{"formula": "Al3As2Sb", "sg": "P63mc, hexagonal", "case": "neutral vacant arsenic site (site 2 of 2), calculated in a cell of 48 atoms", "xc": "r²SCAN", "average outward movement of the atoms coordinating the defect site [Å]": -0.147, "largest displacement magnitude among host-lattice atoms [Å]": 0.414}